Simulation summary

| compound | symmetry | system | method | remark | result |
|---|---|---|---|---|---|
| Pb2SnNbO6 | R3m | - | HSE06 hybrid DFT | - | density of states within about 0.2 eV of the Fermi level 0.190 states/eV per atom; elastic constant C11 129.9 GPa; elastic constant C12 72.52 GPa; elastic constant C13 7.48 GPa; elastic constant C33 57.08 GPa; elastic constant C44 12.48 GPa |
| PtIr₂ | No. 164 | - | r2SCAN+rVV10 | - | density of states within about 0.2 eV of the Fermi level 1.109 states/eV per atom; mean Fermi velocity 4.949 10⁵ m/s |
| Sc₂Au₂C | No. 166 | - | HSE06 hybrid DFT | - | density of states within about 0.2 eV of the Fermi level 0.185 states/eV per atom |
| Y₂TiIn₂ | No. 71 | at the lattice parameters of Y₂ScIn₂ | LAK | - | density of states within about 0.2 eV of the Fermi level 0.419 states/eV per atom; spin polarisation near the Fermi level 37.82 %; largest spin moment on one atom 1.349 μB |
| Pd₅Al | No. 123 | - | DFT (PBEsol) | - | density of states within about 0.2 eV of the Fermi level 1.170 states/eV per atom; Drude plasma energy (mean over directions) 5.398 eV; Drude plasma energy (in the basal plane) 5.679 eV; Drude plasma energy (along c) 4.789 eV; resistivity times mean free path, ρλ (mean over directions) 7.761 10⁻¹⁶ Ω m²; resistivity times mean free path, ρλ (in the basal plane) 6.748 10⁻¹⁶ Ω m² |
| AuCu₂Al | No. 47 | - | HSE12s+SOC | doubtful: the k-mesh, or the interpolation on it, may be too coarse | density of states within about 0.2 eV of the Fermi level 0.231 states/eV per atom; mean Fermi velocity 11.81 10⁵ m/s |
| Sc₃SbTe₂ | No. 71 | - | r2SCAN meta-GGA | - | density of states within about 0.2 eV of the Fermi level 0.618 states/eV per atom |
| Fe4HfSi3 | P4/mmm | -3% biaxial strain in the (001) plane | r2SCAN meta-GGA | doubtful: the average over energy may be far from the value at the Fermi level itself, and can even change the other way | density of states within about 0.2 eV of the Fermi level 0.301 states/eV per atom |
| MgCu₄In | No. 216 | - | DFT-LDA | - | density of states within about 0.2 eV of the Fermi level 0.456 states/eV per atom |
| Ti4Ru3Ag | Pmmm | - | HSE06 hybrid DFT | - | density of states within about 0.2 eV of the Fermi level 0.501 states/eV per atom |
| La₃YO | No. 221 | - | WC | doubtful | density of states within about 0.2 eV of the Fermi level 0.837 states/eV per atom |
| CaCo₂SiPb | No. 107 | - | r2SCAN+rVV10 | - | density of states within about 0.2 eV of the Fermi level 0.362 states/eV per atom |
| Nb3Co4Zn | R-3m | - | GAM | - | density of states within about 0.2 eV of the Fermi level 0.569 states/eV per atom; spin polarisation near the Fermi level 79.95 %; largest spin moment on one atom 1.506 μB |
| Zr₂Au₄ZnAl | No. 164 | - | r2SCAN+rVV10 | - | density of states within about 0.2 eV of the Fermi level 0.425 states/eV per atom |
| Rh₂CdSn₃ | No. 69 | - | TPSS | - | density of states within about 0.2 eV of the Fermi level 0.586 states/eV per atom |
| PtPd3 | P-6m2 | - | HSE06 hybrid DFT | - | density of states within about 0.2 eV of the Fermi level 1.470 states/eV per atom; mean Fermi velocity 3.391 10⁵ m/s |